Computed values

- Ge(001)-(2×1) with all other surface sites capped by H, reaction GeH3Cl(g) → GeH3* + Cl* (dissociative adsorption) at the two atoms of one dimer (bare Ge and bare Ge), 2.56 nm² cell: transition-state theory on RPBE//r2SCAN+rVV10 (remark: r2SCAN+rVV10 missed its lab check on barriers) log10(rate/s⁻¹) per free site from the gas at 1 Torr, 300 °C -2.4, log10(rate/s⁻¹) per free site from the gas at 1 Torr, 400 °C -1.8, log10(rate/s⁻¹) per free site from the gas at 1 Torr, 500 °C -1.3
- half-OH, half-H terminated Si(100)-(2×1) surface (one of each per dimer, every OH on the same side of the row), etch step (*Si)2(*SiH)Si(OH) + HBr(g) → (*Si)2(*SiH)SiBr + H2O(g) (HBr replacing OH), 1.18 nm² cell: transition-state theory on ωB97M-V//r2SCAN+rVV10 (remark: r2SCAN+rVV10 missed its lab check on barriers; a higher saddle may lie on the way; the saddle covers only a later part of the step; the surface is metastable, as it has a lower form) log10(rate/s⁻¹) per free site, from the gas at 1 Torr and 25 °C -1.0, log10(rate/s⁻¹) per free site, from the gas at 1 Torr and 250 °C 0.1, log10(rate/s⁻¹) per free site, from the gas at 1 Torr and 600 °C 0.8, log10 of the surface reaction rate constant in s⁻¹ at 25 °C, from the adsorbed state 3.4, log10 of the surface reaction rate constant in s⁻¹ at 250 °C, from the adsorbed state 7.4, log10 of the surface reaction rate constant in s⁻¹ at 600 °C, from the adsorbed state 9.5
- α-cristobalite SiO2(101) with 4.9 single silanols per nm², reaction O-Si(SiCl3)Cl2* + H2O → O-SiCl2(OH)* + SiHCl3 (co-reactant's ligand exchange; following O-H* + Si2Cl6 → O-Si(SiCl3)Cl2* + HCl; the grafted Si is bonded to one O of the surface; SiCl3 = trichlorosilyl), 1.63 nm² cell: transition-state theory on RPBE//r2SCAN+rVV10 (remark: r2SCAN+rVV10 missed its lab check on barriers; a higher saddle may lie on the way; other bonds change too) log10(r/s⁻¹) per free site from the gas at 1 Torr and 100 °C -19.3, log10(r/s⁻¹) per free site from the gas at 1 Torr and 200 °C -14.9, log10(r/s⁻¹) per free site from the gas at 1 Torr and 300 °C -12.0, log10(r/s⁻¹) per free site from the gas at 1 Torr and 400 °C -9.9, base-10 logarithm of the forward reaction rate constant (s⁻¹) from the adsorbed complex at 100 °C -13.3, base-10 logarithm of the forward reaction rate constant (s⁻¹) from the adsorbed complex at 200 °C -7.9